Calculated properties

crystal	space group	theory	result
orthorhombic Ca3YSb2	Immm	r2SCAN+rVV10	PDOS(EF) of calcium 3d orbitals per eV per atom of Ca 0.33; PDOS(EF) of yttrium 4d orbitals per eV per atom of Y 1.27; PDOS(EF) of antimony 5s orbitals per eV per atom of Sb 0.003; PDOS(EF) of antimony 5p orbitals per eV per atom of Sb 0.059
ZrMoP	Pnma	r2SCAN	PDOS(EF) of zirconium 4d orbitals per eV per atom of Zr 0.71; PDOS(EF) of molybdenum 4d orbitals per eV per atom of Mo 1.22; PDOS(EF) of phosphorus 3p orbitals per eV per atom of P 0.13
cubic La3Co4Ge4	I-43m	r2SCAN	PDOS(EF) of lanthanum 5d orbitals per eV per atom of La 0.43; PDOS(EF) of lanthanum 4f orbitals per eV per atom of La 0.071; PDOS(EF) of cobalt 3d orbitals per eV per atom of Co 0.54; PDOS(EF) of germanium 4s orbitals per eV per atom of Ge 0.015; PDOS(EF) of germanium 4p orbitals per eV per atom of Ge 0.20
orthorhombic Y4IrGa3	Pmm2	r2SCAN	PDOS(EF) of yttrium 4d orbitals per eV per atom of Y 0.90; PDOS(EF) of iridium 5d orbitals per eV per atom of Ir 0.42; PDOS(EF) of gallium 4s orbitals per eV per atom of Ga 0.018; PDOS(EF) of gallium 4p orbitals per eV per atom of Ga 0.47
monoclinic Zr2Sn3	C2/m	r2SCAN	PDOS(EF) of zirconium 4d orbitals per eV per atom of Zr 0.62; PDOS(EF) of tin 5s orbitals per eV per atom of Sn 0.033; PDOS(EF) of tin 5p orbitals per eV per atom of Sn 0.15
orthorhombic copper germanium sulphide (Cu2GeS3)	Imm2	r2SCAN	PDOS(EF) of copper 3d orbitals per eV per atom of Cu 0.043; PDOS(EF) of germanium 4s orbitals per eV per atom of Ge 0.008; PDOS(EF) of germanium 4p orbitals per eV per atom of Ge 0.011; PDOS(EF) of sulfur 3p orbitals per eV per atom of S 0.033
tetragonal Y2Ni2Sn	P4/mbm	r2SCAN	PDOS(EF) of yttrium 4d orbitals per eV per atom of Y 0.53; PDOS(EF) of nickel 3d orbitals per eV per atom of Ni 0.36; PDOS(EF) of tin 5s orbitals per eV per atom of Sn 0.028; PDOS(EF) of tin 5p orbitals per eV per atom of Sn 0.36
hexagonal SrPdZn	P63/mmc	r2SCAN	PDOS(EF) of strontium 4d orbitals per eV per atom of Sr 0.43; PDOS(EF) of palladium 4d orbitals per eV per atom of Pd 0.12; PDOS(EF) of zinc 3d orbitals per eV per atom of Zn 0.006
monoclinic Ca2RuSn2	C2/m	r2SCAN	PDOS(EF) of calcium 3d orbitals per eV per atom of Ca 0.38; PDOS(EF) of ruthenium 4d orbitals per eV per atom of Ru 1.26; PDOS(EF) of tin 5s orbitals per eV per atom of Sn 0.029; PDOS(EF) of tin 5p orbitals per eV per atom of Sn 0.49
orthorhombic V3CP	Pnma	r2SCAN	PDOS(EF) of vanadium 3d orbitals per eV per atom of V 0.98; PDOS(EF) of carbon 2p orbitals per eV per atom of C 0.11; PDOS(EF) of phosphorus 3p orbitals per eV per atom of P 0.082
cubic La4AuAl12	Im-3m	r2SCAN	PDOS(EF) of lanthanum 5d orbitals per eV per atom of La 0.54; PDOS(EF) of lanthanum 4f orbitals per eV per atom of La 0.12; PDOS(EF) of gold 5d orbitals per eV per atom of Au 0.090; PDOS(EF) of aluminum 3p orbitals per eV per atom of Al 0.23
Cr3C2	R-3c	r2SCAN	PDOS(EF) of chromium 3d orbitals per eV per atom of Cr 0.87; PDOS(EF) of carbon 2p orbitals per eV per atom of C 0.084